{"compound": "tetragonal FeCoNi2", "space_group": "P4/mmm, No. 123", "system": "+1% biaxial strain in the (001) plane", "method": "HSE06", "density of states within about 0.2 eV of the Fermi level [states/eV per atom]": 0.317, "spin polarisation near the Fermi level [%]": -48.13, "largest spin moment on one atom [μB]": 3.394, "energy relative to the unstrained cell [meV/atom]": 1.032, "mean in-plane stress, positive in tension [GPa]": 1.575}
{"compound": "orthorhombic TiMo3", "space_group": "Cmcm, No. 63", "method": "r²SCAN", "density of states within about 0.2 eV of the Fermi level [states/eV per atom]": 0.724}
{"compound": "hexagonal NbS", "space_group": "P6_3/mmc, No. 194", "system": "started as wurtzite", "method": "PBEsol", "remark": "doubtful", "density of states within about 0.2 eV of the Fermi level [states/eV per atom]": 1.071}
{"compound": "L12 Pt3In", "system": "+2.25% uniaxial strain along [111], other dimensions held", "method": "PBEsol", "density of states within about 0.2 eV of the Fermi level [states/eV per atom]": 0.774, "mean Fermi velocity [10⁵ m/s]": 3.863, "energy relative to the unstrained cell [meV/atom]": 8.426, "uniaxial stress, positive in tension [GPa]": 7.221}